Simulation summary

AgAsS in Pnma | r²SCAN | density 5.077 g/cc | average nearest-neighbor distance 2.326 Å | unit-cell parameter a 12.03 Å | b-axis lattice constant 3.865 Å | unit cell dimension c 6.045 Å | ⟨d⟩ from the Ag site to its 4 NNs 2.559 Å
trigonal STe5Zr3 in P3m1 | BEEF-vdW | enthalpy of formation -1.0 eV/atom
monoclinic Cd3ClI2Sb in Pm | HSE12s | wavenumber of the lowest-lying optical phonon at the Brillouin zone centre (negative if imaginary) 24.26 cm^-1
hexagonal Cu3GeIn2 in P6/mmm, on the lattice of Ni3In2Ge | HSE (remark: without LO-TO splitting) | highest Γ-point phonon frequency 287 cm^-1